When the (110) surface of NiAu2Zn3 (P4/mmm) (8.5 Å film) is calculated with PET-OMat-S (machine-learned potential), the specific surface energy is 0.92 J/m2. When the (101̄0) facet of La₂Cu₃Ga₆ (P6̄2m) (thickness t = 19.7 Å) is calculated with r²SCAN (remark: doubtful: the cells may differ in a second way, such as a distortion that only some of them made, so their differences needn't come from the stated change), the specific surface energy is 1.23 J/m2. When the (101) facet of Ta₅Cu₄Ge₄ (I4/m) (thickness t = 3.4 Å) is calculated with HSE12s, the density of states within about 0.2 eV of the Fermi energy is 0.533 states/eV per atom. We ran SevenNet-l3i5 (machine-learned potential) on Pt3TiNi2Al9 (R3) and found that its bulk modulus is 122 GPa.